Computed values

Crystal & Space group & System & Functional & net spin magnetisation per cell [Bohr magnetons] & Maximum site-projected spin moment [Bohr magnetons] \\
\hline
Mg4ZnCdO6 & Pm & neutral Mg vacancy (site 2 of 4), 24-atom cell & LDA & 2 & 0.362 \\